Calculated properties

PBE run on NaLiNb2O6 (R3), neutral Li interstitial, 40-atom cell finished: calculated widest gap near the Fermi level = 2.608 eV, calculated gap between filled and empty levels = 0.000 eV
HSE06@PBE run on trigonal Si6GeC5 (P31m), neutral C-on-Si antisite defect (site 1 of 3), cell size N_atoms = 36 finished: calculated widest gap near the Fermi level = 1.611 eV, calculated gap between filled and empty levels = 1.611 eV
PBE+D3 run on Cd3S2Se (P3m1), neutral Cd interstitial, 36-atom cell finished: calculated widest gap near the Fermi level = 0.450 eV
HSE06@PBE run on tetragonal ordered CdTe0.5Se0.5 (P-4m2), neutral vacant Se site, cell size N_atoms = 32 finished: calculated widest gap near the Fermi level = 1.646 eV, calculated gap between filled and empty levels = 1.646 eV